At the HSE level, iron on the gallium site neighboring tin on the gallium site in wurtzite gallium(III) nitride (charge 0, spin 2, about Cs symmetry, nucleus: Ga with 4 N at 1.91 to 1.96 Å, 3.13 Å from the atom with the most spin, mean of 2 alike) shows a ⁶⁹Ga quadrupolar coupling constant C$_{Q}$ of -10.3 MHz, an asymmetry parameter η of 0.45, a site spin magnetisation (Voronoi-cell integration) of 0.008 electrons, a spin-up minus spin-down s occupation in the atom's PAW sphere of 0.002 electrons, a p-projected spin magnetization within the atom's PAW sphere of 0.003 electrons and a d-orbital spin population in the atom's PAW sphere of 0.003 electrons.